{"formula": "GeBi2SeTe3", "sg": "R3m", "xc": "DFT-HSE06", "remark": "doubtful: it includes the strain energy of another functional's geometry", "E_form [eV atom⁻¹]": -0.20}
{"formula": "RuNi3Si8", "sg": "Pm-3m", "xc": "TPSS", "remark": "doubtful: it includes the strain energy of another functional's geometry", "E_form [eV atom⁻¹]": -0.36}
{"formula": "Sn3PbSi", "sg": "R3m", "xc": "DFT-HSE06", "E_form [eV atom⁻¹]": 0.20}
{"formula": "ordered SnCdS0.5Se1.5", "sg": "R3m, rhombohedral", "xc": "DFT-PBEsol", "E_form [eV atom⁻¹]": -0.47}
{"formula": "ordered In0.4Al0.6As0.6P0.4", "sg": "R3m, rhombohedral", "xc": "DFT-HSE06", "E_form [eV atom⁻¹]": -0.52}
{"formula": "beryllium silver lead sulfide BeAg2PbS4", "sg": "I-4, tetragonal", "xc": "DFT-r2SCAN", "E_form [eV atom⁻¹]": -0.44}
{"formula": "Ca-Ag-Au compound CaAg2Au3", "sg": "R3m, rhombohedral", "xc": "DFT-PBEsol", "E_form [eV atom⁻¹]": -0.36}
{"formula": "VCoSi", "sg": "P-62m", "xc": "MACE-MPA-0 (machine-learned potential)", "E_form [eV atom⁻¹]": -0.55}
{"formula": "MgTlO6Br", "sg": "P312, trigonal", "xc": "MACE-MPA-0 (machine-learned potential)", "E_form [eV atom⁻¹]": -0.68}
{"formula": "tin mercury sulfide SnHgS2", "sg": "P3m1, trigonal", "xc": "PET-OMAD-S (machine-learned potential)", "remark": "doubtful: it relaxed to a cell whose proportions differ from the given one's by over 8%", "E_form [eV atom⁻¹]": -0.27}
{"formula": "ordered Li3Sb0.25As0.75", "sg": "Pm-3m, cubic", "xc": "PET-OMat-S+D3(BJ) (machine-learned potential)", "E_form [eV atom⁻¹]": -0.76}
{"formula": "ordered Sn0.5Ge0.5As", "sg": "I-42d, tetragonal", "xc": "WC", "E_form [eV atom⁻¹]": 0.13}
{"formula": "SiO2", "sg": "Pna21, orthorhombic", "xc": "r²SCAN+D3(BJ)", "remark": "doubtful: it includes the strain energy of another functional's geometry", "E_form [eV atom⁻¹]": -3.06, "measured": "SiO2 (phase not stated): formation enthalpy -910.7 kJ/mol (298 K)"}
{"formula": "ordered Ba2SnSe0.5S3.5", "sg": "P1, triclinic", "xc": "DFT-PBEsol", "E_form [eV atom⁻¹]": -1.46}
{"formula": "ZrTiN2O", "sg": "C2/m, monoclinic", "xc": "DFT (LDA)", "remark": "doubtful: it includes the strain energy of another functional's geometry", "E_form [eV atom⁻¹]": -2.38}
{"formula": "Nb-Mo compound NbMo6", "sg": "R-3m, rhombohedral", "xc": "PET-OMat-S (machine-learned potential)", "E_form [eV atom⁻¹]": -0.05}
{"formula": "K2MgZnAu2Se4", "sg": "C222", "xc": "DFT-r2SCAN", "E_form [eV atom⁻¹]": -0.95}
{"formula": "Cs4AgAuPAs", "sg": "Cm, monoclinic", "xc": "optB88-vdW", "E_form [eV atom⁻¹]": -0.52}
{"formula": "In2B2P3Sb", "sg": "R3m", "xc": "r²SCAN+SOC", "E_form [eV atom⁻¹]": 0.05}
{"formula": "ordered ZnS0.25Se0.5Te0.25", "sg": "C2/m, monoclinic", "xc": "PET-OMAD-S (machine-learned potential)", "E_form [eV atom⁻¹]": -0.38}
{"formula": "NaMg2InSe3S", "sg": "Cm, monoclinic", "xc": "PET-OMAD-S (machine-learned potential)", "E_form [eV atom⁻¹]": -1.01}
{"formula": "Na-Pt compound Na2Pt", "sg": "Fm-3m, cubic", "xc": "MACE-MPA-0+D3(BJ) (machine-learned potential)", "E_form [eV atom⁻¹]": 0.17}
{"formula": "CaLa2AuAl3Ge2", "sg": "Amm2, orthorhombic", "xc": "DFT-r2SCAN", "E_form [eV atom⁻¹]": -0.72}
{"formula": "Ca-Cu-Ag compound Ca10CuAg", "sg": "I4/mmm, tetragonal", "xc": "DFT-HSE06", "E_form [eV atom⁻¹]": -0.04}
{"formula": "Hf-Pd-Ag compound Hf2PdAg", "sg": "P4/mmm, tetragonal", "xc": "rev-vdW-DF2", "E_form [eV atom⁻¹]": -0.33}
{"formula": "La-Sc-Ni compound LaScNi2", "sg": "Amm2, orthorhombic", "xc": "MACE-MPA-0 (machine-learned potential)", "E_form [eV atom⁻¹]": -0.36}
{"formula": "Sr2SnSiGe", "sg": "Pm", "xc": "r²SCAN+SOC", "E_form [eV atom⁻¹]": -0.58}
{"formula": "ordered Mg0.25Cd0.75Se0.5Te0.5", "sg": "Cmm2, orthorhombic", "xc": "DFT-r2SCAN", "E_form [eV atom⁻¹]": -0.79}
{"formula": "yttrium scandium aluminum nitride Y2Sc2AlN5", "sg": "R3m, rhombohedral", "xc": "DFT-HSE06", "E_form [eV atom⁻¹]": -1.69}
{"formula": "Sc3CuAl3Si2", "sg": "P-62m", "xc": "vdW-DF2", "E_form [eV atom⁻¹]": -0.52}
{"formula": "potassium scandium indium oxide K2ScInO4", "sg": "P2/m, monoclinic", "xc": "r²SCAN+D3(BJ)", "E_form [eV atom⁻¹]": -2.46}
{"formula": "Y-Sc-Rh-Ni compound YScRhNi", "sg": "F-43m, cubic", "xc": "DFT-HSE06", "remark": "doubtful: it includes the strain energy of another functional's geometry", "E_form [eV atom⁻¹]": -0.74}